Calculated properties

| formula | space group | case | method | remark | vacuum work function [eV] | measured |
|---|---|---|---|---|---|---|
| SrPt₂In₂ intermetallic | #12 | (010)-oriented surface, 8.8 Å film | PBEsol | - | 3.83 | - |
| TiPt2 | Immm | (010) surface, 11.3 Å film | HSE03+SOC | - | 4.58 | - |
| CoPtPdNi intermetallic | #119 | (100)-oriented surface, 3.8 Å film | HSE06 | doubtful | 4.80 | - |
| HfPdSi | Pnma | (001) surface, 15.1 Å film | PBEsol | - | 3.92 | - |
| antimony tritelluride (Sb₂Te₃) | #43 | (100)-oriented surface, 9.9 Å film | PBEsol | - | 4.48 | Sb2Te3 (R-3m): work function 4.45 eV (bulk material value) |
| MnFe2Ni | R-3m | (11-20) surface, 7.3 Å film | r2SCAN | doubtful | 4.00 | - |
| Hf₄TiC₂N₃ | #71 | (001)-oriented surface, 7.9 Å film | LDA | - | 3.58 | - |
| VWGeSi₃ | #99 | (110)-oriented surface, 4.5 Å film | r²SCAN+SOC | - | 4.45 | - |
| Sr₄Sb₂N | #139 | (100)-oriented surface, 12.6 Å film | PBEsol | - | 3.39 | - |
| Co₃Ag intermetallic | #187 | (112̄0)-oriented surface, 7.7 Å film | r2SCAN | - | 4.35 | - |
| BeOsSi | I4mm | (110) surface, 10.5 Å film | HSE03 | doubtful: the k-mesh, or the interpolation on it, may be too coarse | 4.62 | - |
| IrNi₅ intermetallic | #189 | (101̄0)-oriented surface, 7.5 Å film | PBEsol | - | 4.76 | - |
| iridium nickel germanide Ir₂NiGe₄ | - | (001) film, about 11 Å thick (on the ordered crystal's own axes), with Ru for the outermost Ir | optB88-vdW | - | 4.70 | - |
| TiTaNbIr intermetallic | #216 | (110)-oriented surface, 8.9 Å film | PBEsol | - | 4.54 | - |
| Pd6ZnSi | I4/mmm | (100) surface, 8.1 Å film | HSE03 | - | 4.81 | - |
| TaW5Mo6 | Immm | (001) surface, 6.7 Å film | r²SCAN+SOC | - | 4.79 | - |
| RuPt₂ intermetallic | #139 | (001)-oriented surface, 11.7 Å film | rev-vdW-DF2 | - | 5.75 | - |
| Ba₆CaMg intermetallic | #139 | (100)-oriented surface, 15.9 Å film | PBEsol | - | 2.50 | - |
| Mg₂HfZn₃ intermetallic | - | (101) film, about 12 Å thick ({310} on the underlying cubic axes), with In for the outermost Mg | HSE12+SOC | - | 4.34 | - |
| zirconium titanium silicide ZrTiSi₄ | #51 | (100)-oriented surface, 5.4 Å film | HSE06 | - | 4.36 | - |
| CaPtAl | - | (100) film, about 7 Å thick, with Sn for the outermost Al | r2SCAN | - | 4.00 | - |
| Ag₃In intermetallic | #139 | (100)-oriented surface, 4.2 Å film | optB88-vdW | - | 4.31 | - |
| Ta2Mo9 | P-1 | (100) surface, 15.5 Å film | LDA | - | 4.36 | - |
| ThCr2Si2-type SrCo2Si2 | I4/mmm | (100) surface, 3.9 Å film | r2SCAN | - | 3.49 | - |